Relaxed structures from a DFT study of Pt on Si's site next to Sb on Si's site in Si (Fd-3m)

They can include metastable forms and reference structures, such as a clean host or a free molecule. Learned potentials proposed many of the starting structures, and made any amorphous part.

A periodic cell (PtSbSi254, net moment 1 μB), relaxed in HSE06:
256
Lattice="-10.8781 10.8781 10.8781 10.8781 -10.8781 10.8781 10.8781 10.8781 -10.8781" pbc="T T T"
Si 9.521 9.52 -9.52
Si 10.882 8.164 -8.159
Si 8.163 10.876 -8.156
Si 9.524 6.808 -6.797
Si 14.951 6.803 -6.799
Si 6.801 9.52 -6.796
Si 6.805 14.949 -6.793
Si 5.44 5.444 -5.438
Si 10.875 5.442 -5.437
Si 8.159 8.162 -5.436
Si 13.593 8.159 -5.435
Si 5.447 10.879 -5.43
Si 5.438 16.305 -5.427
Si 4.075 4.107 -4.062
Si 9.515 4.078 -4.08
Si 6.798 6.802 -4.078
Si 12.235 6.8 -4.073
Si 4.08 9.521 -4.078
Si 9.515 9.519 -4.074
Si 6.811 12.234 -4.062
Si 4.079 14.949 -4.072
Si 13.593 5.392 -2.76
Si 8.155 5.438 -2.72
Si 2.719 5.457 -2.706
Si 5.438 8.161 -2.718
Si 10.87 8.163 -2.711
Si 2.721 10.88 -2.719
Si 8.176 10.878 -2.692
Si 5.44 13.594 -2.712
Si 14.951 1.355 -1.357
Si 1.363 4.077 -1.364
Si 6.794 4.075 -1.366
Si 12.233 4.071 -1.361
Si 17.683 4.063 -1.365
Si 14.976 6.725 -1.423
Si 4.079 6.808 -1.351
Si 9.512 6.798 -1.355
Si 1.362 9.523 -1.357
Si 6.796 9.518 -1.357
Si 4.078 12.237 -1.356
Si 13.527 8.005 -0.132
Si 16.312 -0.001 0.006
Si 2.721 2.715 -0.005
Si 8.148 2.712 -0.005
Si 13.591 2.713 0
Si 19.044 2.708 0.001
Si 0.01 5.43 0.001
Si 5.435 5.435 -0.002
Si 10.862 5.423 0.001
Si 16.325 5.411 -0.003
Si 2.719 8.162 0.006
Si 8.148 8.157 0.002
Si 0.004 10.883 0.001
Si 5.436 10.878 0.003
Si 2.718 13.606 -0.006
Si 0.006 16.326 -0.005
Si 14.957 -1.36 1.362
Si 1.373 1.345 1.356
Si 6.79 1.355 1.356
Si 12.23 1.357 1.359
Si 17.68 1.355 1.362
Si -1.32 4.038 1.357
Si 4.076 4.075 1.358
Si 9.504 4.066 1.359
Si 14.959 4.065 1.361
Si 1.363 6.794 1.362
Si 6.792 6.793 1.36
Si 12.212 6.775 1.372
Si -1.347 9.515 1.361
Si 4.078 9.517 1.362
Si 9.502 9.511 1.368
Si 1.361 12.244 1.359
Si 6.794 12.238 1.362
Si -1.349 14.97 1.359
Si 4.076 14.963 1.356
Si 1.362 17.684 1.356
Si 5.429 -2.712 2.72
Si 10.874 -2.715 2.715
Si 16.319 -2.717 2.721
Si 2.724 -0.007 2.721
Si 8.153 0.001 2.717
Si 13.601 0.001 2.716
Si 0.025 2.693 2.725
Si 5.432 2.714 2.719
Si 10.873 2.718 2.719
Si 16.323 2.713 2.724
Si -2.659 5.377 2.726
Si 2.72 5.433 2.722
Si 8.143 5.427 2.718
Si 13.6 5.428 2.715
Si 0.005 8.151 2.724
Si 5.435 8.155 2.721
Si 10.852 8.152 2.726
Si -2.711 10.873 2.715
Si 2.717 10.873 2.716
Si 8.149 10.882 2.727
Si 0 13.601 2.719
Si 5.433 13.6 2.715
Si -2.709 16.331 2.718
Si 2.716 16.321 2.718
Si 12.142 9.6 4.04
Si 9.509 -4.067 4.077
Si 14.959 -4.075 4.081
Si 1.36 -1.357 4.083
Si 6.792 -1.355 4.079
Si 12.245 -1.36 4.069
Si -1.356 1.356 4.085
Si 4.075 1.358 4.083
Si 9.514 1.359 4.079
Si 14.961 1.357 4.084
Si 1.362 4.074 4.085
Si 6.788 4.071 4.081
Si 12.235 4.077 4.079
Si -1.354 6.791 4.085
Si 4.076 6.795 4.082
Si 9.499 6.782 4.079
Si 14.947 6.78 4.095
Si -4.064 9.527 4.095
Si 1.361 9.513 4.084
Si 6.793 9.515 4.081
Si -1.359 12.239 4.079
Si 4.078 12.229 4.069
Si 9.483 12.255 4.099
Si -4.065 14.975 4.079
Si 1.358 14.96 4.079
Si 6.786 14.965 4.077
Si 8.155 -2.712 5.435
Si 13.6 -2.715 5.438
Si 0.002 -0.001 5.449
Si 5.437 0.003 5.443
Si 10.893 0.003 5.422
Si 2.719 2.716 5.449
Si 8.154 2.72 5.441
Si 13.599 2.719 5.439
Si 5.434 5.437 5.442
Si 10.875 5.441 5.435
Si 2.717 8.149 5.448
Si 8.153 8.156 5.44
Si -0.002 10.875 5.439
Si 5.433 10.874 5.438
Si -2.724 13.599 5.434
Si 2.714 13.58 5.422
Si 5.43 16.318 5.435
Si 10.864 -5.413 5.451
Si -2.714 2.714 5.451
Si 0.004 5.432 5.451
Si -2.709 8.158 5.451
Si 10.827 10.89 5.461
Si 8.132 13.61 5.451
Si 9.513 -6.796 6.799
Si 6.802 -4.084 6.791
Si 12.24 -4.068 6.804
Si 4.078 -1.36 6.801
Si 9.546 -1.361 6.772
Si 1.361 1.357 6.813
Si 6.796 1.361 6.805
Si 12.239 1.36 6.797
Si -1.355 4.072 6.814
Si 4.076 4.081 6.804
Si 9.518 4.08 6.799
Si -4.081 6.799 6.8
Si 1.361 6.786 6.816
Si 6.794 6.798 6.8
Si 12.239 6.826 6.763
Si -1.354 9.517 6.806
Si 4.076 9.516 6.8
Si 9.489 9.52 6.817
Si -4.11 12.235 6.761
Si 1.357 12.235 6.797
Si 6.787 12.234 6.804
Si 4.079 14.928 6.772
Si 5.444 -2.726 8.146
Si 8.203 0.003 8.118
Si 13.595 5.457 8.137
Si -5.452 8.169 8.137
Si 10.876 8.163 8.147
Si -2.741 10.879 8.136
Si -5.446 13.598 8.146
Si 10.876 -8.158 8.156
Si 8.158 -5.44 8.16
Si 10.885 -2.713 8.159
Si 2.723 -0.005 8.171
Si 0.006 2.712 8.184
Si 5.433 2.726 8.167
Si 10.881 2.724 8.156
Si -2.72 5.438 8.162
Si 2.718 5.421 8.185
Si 8.158 5.441 8.158
Si 0.002 8.156 8.166
Si 5.435 8.158 8.16
Si 2.715 10.875 8.159
Si 8.139 10.877 8.172
Si -0.006 13.593 8.156
Si 5.431 13.589 8.159
Si 9.533 -4.087 9.513
Si 6.871 -1.38 9.455
Si 1.345 -1.347 9.532
Si 4.064 1.373 9.532
Si 9.525 1.363 9.517
Si -4.078 4.077 9.522
Si 6.798 4.085 9.523
Si 12.24 4.093 9.506
Si -6.801 6.805 9.505
Si -1.36 6.797 9.522
Si 4.078 6.801 9.521
Si 9.521 6.802 9.513
Si -4.088 9.519 9.505
Si 1.359 9.518 9.522
Si 6.787 9.517 9.528
Si -6.802 12.236 9.507
Si -1.376 12.234 9.505
Si 9.519 12.233 9.515
Si -1.331 1.351 9.563
Si 1.367 4.05 9.562
Si 5.59 0.068 10.747
Si 8.184 -2.729 10.875
Si -2.719 2.72 10.887
Si 8.173 2.734 10.879
Si -5.443 5.445 10.871
Si -0.002 5.437 10.887
Si 5.44 5.449 10.88
Si -8.159 8.162 10.87
Si -2.727 8.161 10.871
Si 2.718 8.16 10.881
Si 8.161 8.161 10.876
Si -10.875 10.874 10.873
Si -5.444 10.877 10.87
Si -0.011 10.878 10.871
Si 0.041 0.007 10.971
Si 2.711 2.679 10.97
Si 6.891 -4.174 12.216
Sb 4.197 -1.48 12.184
Si -1.394 4.112 12.243
Si 4.085 4.096 12.246
Si -4.096 6.814 12.234
Si 1.358 6.802 12.24
Si 6.803 6.805 12.238
Si -6.801 9.519 12.232
Si -1.368 9.52 12.234
Si 6.82 1.384 12.25
Si 1.333 1.388 12.438
Pt 2.718 -0.001 13.64
Si 5.444 2.745 13.603
Si -0.065 2.784 13.64
Si 2.714 5.447 13.605
Si -2.745 5.463 13.599
Si 5.623 -2.906 13.684
Si 3.993 1.456 14.916
Si 1.34 4.114 14.978
Si 5.374 0.022 16.249
Si 2.695 -2.658 16.25
Si 2.705 2.769 16.339
Si 4.064 -1.347 17.645
Si 1.349 1.368 17.665
Si 2.711 0.006 19.021
Si 1.36 -1.359 20.385

A periodic cell (PtSbSi254, charge -1, net moment 2 μB), relaxed in HSE06:
256
Lattice="-10.8781 10.8781 10.8781 10.8781 -10.8781 10.8781 10.8781 10.8781 -10.8781" pbc="T T T"
Si 10.875 10.876 -10.877
Si 10.877 8.16 -8.16
Si 6.796 9.515 -6.795
Si 12.236 9.515 -6.795
Si 9.513 12.238 -6.799
Si 10.879 5.44 -5.442
Si 8.162 8.159 -5.439
Si 14.959 4.082 -4.081
Si 6.815 6.794 -4.074
Si 12.238 6.807 -4.088
Si 9.518 9.522 -4.078
Si 6.801 12.247 -4.085
Si 4.22 9.588 -3.937
Si 10.88 2.722 -2.721
Si 16.314 2.718 -2.719
Si 8.168 5.434 -2.715
Si 13.598 5.453 -2.733
Si 10.879 8.162 -2.721
Si 8.159 10.882 -2.719
Si 5.435 13.601 -2.722
Si 2.733 5.369 -2.649
Si 5.508 8.145 -2.65
Si 14.955 1.362 -1.356
Si 20.392 1.359 -1.36
Si 6.8 4.078 -1.358
Si 12.24 4.1 -1.38
Si 9.525 6.801 -1.356
Si 1.362 9.515 -1.362
Si 4.073 12.248 -1.356
Si 4.076 17.675 -1.362
Si 1.357 20.395 -1.359
Si 1.356 4.033 -1.313
Si 4.084 6.794 -1.342
Si 6.844 9.521 -1.313
Si 10.868 0.01 -0.001
Si 16.309 -0.007 0.006
Si 2.72 2.689 0.031
Si 8.158 2.719 0.001
Si 13.59 2.746 -0.026
Si 19.031 2.718 0.002
Si 5.443 5.434 0.011
Si 10.88 5.441 -0.002
Si 16.314 5.438 0.001
Si 2.718 8.159 0.005
Si 8.188 8.157 0.031
Si 5.439 10.882 0.001
Si 2.718 13.606 0.004
Si 0.001 16.319 -0.001
Si 12.237 1.395 1.324
Si 20.392 -1.36 1.36
Si 14.916 -1.329 1.379
Si 1.356 1.34 1.379
Si 6.792 1.361 1.359
Si 17.667 1.36 1.36
Si 4.076 4.076 1.368
Si 9.517 4.085 1.359
Si 14.955 4.076 1.357
Si 1.356 6.798 1.361
Si 6.801 6.801 1.368
Si 12.241 6.798 1.361
Si 4.08 9.522 1.361
Si 9.537 9.522 1.379
Si 1.359 12.238 1.356
Si 6.798 12.242 1.361
Si 4.079 14.962 1.362
Si 1.359 17.678 1.36
Si 5.444 -2.719 2.72
Si 10.859 -2.625 2.701
Si 2.722 -0.01 2.73
Si 8.157 0.01 2.71
Si 13.502 0.02 2.699
Si 19.03 0.001 2.719
Si -0.003 2.719 2.722
Si 5.437 2.721 2.723
Si 10.868 2.721 2.71
Si 16.309 2.714 2.727
Si -2.722 5.441 2.722
Si 2.716 5.44 2.721
Si 8.156 5.441 2.723
Si 13.596 5.434 2.72
Si -0.002 8.16 2.719
Si 5.437 8.162 2.721
Si 10.888 8.156 2.73
Si -2.719 10.876 2.717
Si 2.717 10.88 2.719
Si 8.159 10.881 2.721
Si 0.001 13.597 2.717
Si 5.437 13.599 2.722
Si 2.72 16.321 2.721
Si 9.537 -4.039 4.049
Pt 12.2 -1.32 4.04
Si 14.916 1.341 4.048
Si 4.082 -4.077 4.078
Si 6.805 -1.355 4.074
Si 4.08 1.359 4.083
Si 9.484 1.394 4.079
Si 1.357 4.079 4.081
Si 6.778 4.099 4.083
Si 12.232 4.073 4.074
Si 17.674 4.08 4.076
Si -1.36 6.8 4.079
Si 4.07 6.807 4.08
Si 9.519 6.798 4.083
Si 14.954 6.795 4.078
Si -4.08 9.517 4.078
Si 1.363 9.515 4.079
Si 6.798 9.52 4.081
Si -1.341 12.219 4.076
Si 4.077 12.238 4.079
Si -4.034 14.911 4.077
Si 1.361 14.957 4.078
Si -1.36 17.676 4.076
Si 10.859 0.019 5.345
Si 5.442 -5.437 5.439
Si 2.722 -2.717 5.437
Si 8.17 -2.714 5.433
Si -0.001 0.001 5.438
Si 5.444 0 5.438
Si 16.318 0.023 5.423
Si -2.717 2.728 5.438
Si 2.719 2.72 5.44
Si 8.132 2.745 5.433
Si 13.591 2.708 5.433
Si 0.001 5.442 5.44
Si 10.877 5.434 5.438
Si 16.314 5.436 5.439
Si 5.425 5.453 5.44
Si -2.721 8.158 5.44
Si 2.716 8.161 5.442
Si 8.157 8.158 5.44
Si 13.594 8.156 5.437
Si 0.009 10.868 5.442
Si 5.435 10.877 5.44
Si -2.69 13.567 5.44
Si 2.72 13.598 5.44
Si 8.149 13.594 5.438
Sb 13.662 -2.786 5.506
Si -5.37 16.248 5.453
Si 6.805 -4.071 6.79
Si 4.082 -1.359 6.797
Si 9.537 -1.329 6.759
Si 12.206 1.341 6.759
Si 1.359 1.36 6.798
Si 6.802 1.362 6.798
Si -1.359 4.083 6.799
Si 4.076 4.082 6.801
Si 9.515 4.075 6.798
Si 14.948 4.073 6.791
Si -4.083 6.797 6.797
Si 1.358 6.801 6.802
Si 6.795 6.801 6.801
Si 12.236 6.796 6.797
Si -1.36 9.515 6.8
Si 4.076 9.519 6.802
Si 9.518 9.519 6.798
Si -4.077 12.23 6.797
Si 1.362 12.237 6.8
Si 6.794 12.236 6.799
Si -6.794 14.94 6.804
Si -1.353 14.954 6.796
Si 12.167 -4.223 6.942
Si -5.453 8.158 8.145
Si 10.874 -8.16 8.16
Si 8.154 -5.436 8.156
Si 5.442 -2.719 8.157
Si 10.855 -2.704 8.161
Si 2.72 -0.001 8.155
Si 8.164 -0.007 8.151
Si 13.581 0.023 8.161
Si 0.001 2.721 8.157
Si 5.439 2.718 8.156
Si 10.884 2.714 8.151
Si -2.719 5.442 8.16
Si 2.718 5.441 8.162
Si 8.159 5.438 8.156
Si 13.596 5.436 8.157
Si -0.001 8.16 8.164
Si 5.436 8.159 8.162
Si 10.879 8.158 8.155
Si -2.722 10.875 8.157
Si 2.718 10.878 8.164
Si 8.156 10.876 8.157
Si -5.435 13.587 8.164
Si 6.797 -6.798 9.517
Si 4.081 -4.077 9.515
Si 9.508 -4.074 9.522
Si 1.361 -1.358 9.519
Si 6.798 -1.356 9.516
Si -1.36 1.364 9.518
Si 4.079 1.358 9.514
Si 9.518 1.36 9.509
Si -4.081 4.081 9.517
Si 1.355 4.082 9.518
Si 6.797 4.08 9.517
Si 12.233 4.08 9.516
Si -1.363 6.8 9.522
Si 4.07 6.807 9.525
Si 9.519 6.799 9.515
Si -4.1 9.515 9.499
Si 1.354 9.523 9.525
Si 6.795 9.522 9.518
Si -6.802 12.23 9.522
Si -1.362 12.239 9.513
Si 10.874 -5.44 10.88
Si 2.72 -2.72 10.878
Si 8.149 -2.719 10.882
Si 0.001 0.002 10.879
Si 5.437 -0.002 10.877
Si 10.877 0.001 10.872
Si -2.719 2.724 10.88
Si 2.718 2.715 10.87
Si 8.159 2.718 10.874
Si -5.439 5.442 10.88
Si 0.006 5.447 10.884
Si 5.435 5.442 10.875
Si -8.159 8.158 10.878
Si -2.746 8.165 10.853
Si 2.713 8.165 10.89
Si 8.162 8.16 10.87
Si -5.441 10.875 10.876
Si 9.514 -6.799 12.239
Si 6.794 -4.079 12.24
Si 4.077 -1.359 12.238
Si 9.518 -1.36 12.234
Si 1.359 1.364 12.238
Si 6.798 1.359 12.234
Si -1.36 4.089 12.238
Si 4.073 4.075 12.228
Si 9.519 4.08 12.234
Si -4.076 6.8 12.236
Si 6.801 6.804 12.229
Si -6.798 9.515 12.239
Si -1.394 9.519 12.204
Si 1.328 6.839 12.257
Si 5.435 -2.721 13.599
Si 2.717 0.001 13.596
Si -0.001 2.726 13.597
Si 5.439 2.718 13.594
Si -2.714 5.447 13.605
Si 2.703 5.436 13.575
Si 8.159 5.439 13.594
Si 5.44 8.175 13.575
Si 4.22 6.656 14.888
Si 1.363 -1.359 14.961
Si -1.36 1.364 14.958
Si 4.08 1.359 14.954
Si -4.08 4.082 14.954
Si 1.362 4.081 14.961
Si -0.002 0.001 16.316
Si 5.437 -0.002 16.314
Si 2.718 2.715 16.317
Si -0.023 5.436 16.302
Si 4.07 -1.361 17.669
Si 1.356 1.359 17.678
Si -1.37 4.075 17.672
Si 2.716 -0.002 19.036

A periodic cell (PtSbSi254, charge -1), relaxed in HSE06:
256
Lattice="-10.8781 10.8781 10.8781 10.8781 -10.8781 10.8781 10.8781 10.8781 -10.8781" pbc="T T T"
Si 10.713 8.151 -8.048
Si 8.139 8.141 -5.447
Si 9.564 9.538 -4.195
Si 6.783 6.797 -4.081
Si 6.8 12.241 -4.089
Si 4.074 14.969 -4.066
Si 12.179 6.68 -3.997
Si 10.861 8.176 -2.755
Si 8.19 10.863 -2.774
Si 5.433 2.714 -2.711
Si 8.151 5.438 -2.726
Si 13.609 5.386 -2.685
Si 5.433 8.16 -2.722
Si 5.441 13.596 -2.723
Si 2.719 16.33 -2.693
Si 6.797 4.08 -1.359
Si 4.077 6.804 -1.361
Si 9.515 6.809 -1.379
Si 1.361 9.521 -1.36
Si 6.817 9.523 -1.391
Si 4.081 12.235 -1.367
Si 4.075 1.363 -1.341
Si 12.237 4.046 -1.337
Si 1.353 14.972 -1.337
Si 5.414 -0.004 0.039
Si 10.877 -0.003 0.004
Si 2.712 2.749 -0.012
Si 8.163 2.721 -0.002
Si 13.597 2.7 0.017
Si 0.002 5.448 -0.003
Si 5.441 5.448 -0.002
Si 10.879 5.446 -0.015
Si 2.719 8.161 0.001
Si 8.159 8.163 -0.013
Si 0.003 10.878 0.004
Si 5.452 10.874 -0.018
Si 2.72 13.589 -0.007
Si 0.003 16.341 0.039
Si 0.007 -0.007 0.067
Si 9.524 9.52 1.345
Si 6.807 12.233 1.347
Si 9.519 -1.363 1.362
Si 14.953 -1.362 1.362
Si 1.387 1.402 1.376
Si 6.804 1.368 1.361
Si 12.236 1.35 1.372
Si 17.657 1.365 1.356
Si 4.086 4.091 1.356
Si 9.523 4.089 1.354
Si 14.95 4.083 1.361
Si 1.361 6.803 1.362
Si 6.806 6.808 1.353
Si 12.236 6.803 1.35
Si -1.351 9.52 1.372
Si 4.089 9.52 1.351
Si 1.363 12.237 1.362
Si 4.076 14.945 1.351
Si 4.022 -1.305 1.452
Si 1.305 17.734 1.452
Si 8.162 0.004 2.719
Si 13.597 -0.003 2.728
Si 19.013 0.011 2.706
Si -0.012 2.742 2.706
Si 10.88 2.727 2.718
Si 16.306 2.728 2.72
Si 5.503 2.786 2.714
Si 2.723 5.444 2.719
Si 13.592 5.447 2.717
Si 8.188 5.472 2.716
Si 0.002 8.158 2.728
Si 5.445 8.162 2.717
Si 10.886 8.169 2.713
Si 2.726 10.876 2.716
Si 8.166 10.874 2.712
Si -0.004 13.594 2.719
Si 5.447 13.589 2.713
Si 2.708 16.3 2.703
Si 2.726 0.165 2.83
Pt 1.317 -1.318 3.874
Si 6.81 -1.362 4.084
Si 12.236 -1.362 4.079
Si 17.67 -1.359 4.074
Si -1.415 1.415 4.052
Si 9.522 1.367 4.078
Si 14.953 1.366 4.085
Si 4.164 1.458 4.073
Si 1.358 4.086 4.074
Si 6.843 4.126 4.079
Si 12.237 4.087 4.082
Si -1.367 6.803 4.085
Si 4.084 6.803 4.076
Si 9.538 6.819 4.082
Si 1.361 9.519 4.079
Si 6.808 9.518 4.078
Si -1.367 12.234 4.078
Si 4.089 12.231 4.077
Si 1.361 14.946 4.084
Si -1.458 17.591 4.073
Si 0.003 -0.003 5.202
Sb 2.77 -2.77 5.378
Si 8.172 -2.723 5.436
Si 13.597 -2.719 5.433
Si 5.471 0.036 5.427
Si 10.881 0.006 5.438
Si 16.315 0.001 5.436
Si 2.736 2.738 5.431
Si 8.176 2.739 5.439
Si 13.596 2.73 5.446
Si -2.753 2.752 5.429
Si -0.002 5.441 5.436
Si 5.449 5.45 5.439
Si 10.886 5.451 5.447
Si -2.73 8.159 5.446
Si 2.718 8.159 5.433
Si 8.167 8.164 5.446
Si -0.007 10.875 5.438
Si 5.448 10.874 5.441
Si -2.739 13.579 5.439
Si 2.722 13.584 5.436
Si -0.037 16.284 5.427
Si 1.34 1.314 6.683
Si 14.951 -6.804 6.803
Si 6.823 -4.089 6.8
Si 12.238 -4.074 6.791
Si 9.524 -1.357 6.797
Si 14.955 -1.358 6.794
Si 6.822 1.377 6.801
Si 12.237 1.368 6.804
Si -1.363 4.077 6.789
Si 4.081 4.094 6.797
Si 9.528 4.091 6.806
Si -4.092 6.804 6.813
Si 1.358 6.801 6.794
Si 6.803 6.805 6.803
Si 12.239 6.806 6.817
Si -6.807 9.516 6.817
Si -1.369 9.519 6.804
Si 4.073 9.517 6.79
Si 9.525 9.516 6.814
Si -4.091 12.228 6.806
Si 1.356 12.231 6.797
Si 6.813 12.226 6.807
Si -1.378 14.933 6.801
Si 4.088 14.933 6.799
Si 4.197 -1.301 6.881
Si 13.595 -5.427 8.149
Si 2.702 0.017 8.123
Si 0.015 2.687 8.104
Si 5.426 8.16 8.149
Si 10.881 -8.169 8.178
Si 8.172 -5.447 8.164
Si 5.491 -2.731 8.193
Si 10.881 -2.716 8.156
Si 8.169 0.003 8.159
Si 13.597 0 8.154
Si 5.44 2.726 8.152
Si 10.883 2.731 8.17
Si -2.719 5.437 8.155
Si 2.718 5.444 8.156
Si 8.163 5.444 8.167
Si -5.453 8.159 8.185
Si 0 8.159 8.154
Si 10.882 8.162 8.184
Si -8.163 10.874 8.184
Si -2.732 10.873 8.17
Si 2.715 10.874 8.156
Si 8.168 10.875 8.178
Si -0.004 13.587 8.159
Si 5.446 13.584 8.164
Si 6.802 -6.803 9.52
Si 12.242 -6.779 9.507
Si 4.082 -4.083 9.517
Si 9.525 -4.074 9.519
Si 1.362 -1.363 9.489
Si 6.831 -1.359 9.541
Si -1.353 1.352 9.482
Si 4.069 1.362 9.499
Si 9.523 1.361 9.521
Si -4.081 4.081 9.516
Si 1.354 4.061 9.487
Si 6.797 4.08 9.519
Si -1.358 6.797 9.511
Si 4.073 6.8 9.517
Si 9.514 6.802 9.537
Si -4.095 9.524 9.541
Si 1.357 9.516 9.518
Si 6.778 9.514 9.507
Si -1.361 12.232 9.521
Si 4.074 12.23 9.519
Si 9.533 -9.534 9.555
Si -6.822 6.822 9.567
Si -9.525 9.524 9.558
Si 8.158 -8.158 10.885
Si 5.44 -5.441 10.878
Si 2.717 -2.717 10.864
Si 8.177 -2.719 10.895
Si 0.002 -0.002 10.854
Si 5.432 -0.001 10.863
Si -2.712 2.711 10.858
Si 2.714 2.718 10.865
Si 8.156 2.715 10.876
Si -5.441 5.44 10.882
Si 0.003 5.426 10.86
Si 5.429 5.436 10.876
Si -2.712 8.157 10.871
Si 2.717 8.158 10.879
Si 8.129 8.165 10.866
Si 5.43 10.876 10.875
Si -8.182 8.181 10.954
Si 9.512 -6.78 12.235
Si 6.795 -4.073 12.239
Si 4.074 -1.359 12.228
Si 1.357 1.354 12.223
Si 6.788 1.355 12.232
Si -1.356 4.071 12.225
Si 4.069 4.072 12.232
Si 9.509 4.074 12.239
Si -4.068 6.801 12.229
Si 1.357 6.788 12.229
Si 6.787 6.791 12.234
Si 9.475 9.49 12.254
Si 8.149 -5.429 13.598
Si 5.431 -2.715 13.595
Si 2.709 -0.008 13.591
Si 8.15 -0.003 13.596
Si 0.003 2.711 13.59
Si 5.405 2.689 13.594
Si -2.712 5.43 13.591
Si 2.715 5.432 13.595
Si 8.092 5.374 13.592
Si -5.423 8.17 13.582
Si 0.002 8.151 13.594
Si 5.434 8.154 13.597
Si -6.624 6.623 14.878
Si 6.772 -6.772 14.957
Si 4.068 -4.068 14.959
Si 1.365 -1.365 14.959
Si 6.79 -1.36 14.96
Si -1.334 1.333 14.954
Si 4.058 1.34 14.96
Si -4.02 4.02 14.952
Si 6.751 4.035 14.957
Si 1.359 4.07 14.956
Si -1.353 6.788 14.955
Si 4.074 6.793 14.954
Si 5.421 -5.421 16.323
Si 2.716 -2.717 16.327
Si 0.014 -0.014 16.327
Si 5.426 -0.009 16.325
Si -2.68 2.679 16.322
Si 2.713 2.71 16.324
Si -5.351 5.35 16.334
Si 0.003 5.43 16.319
Si 5.427 5.429 16.317
Si 1.361 1.352 17.692
Si -1.348 4.064 17.685
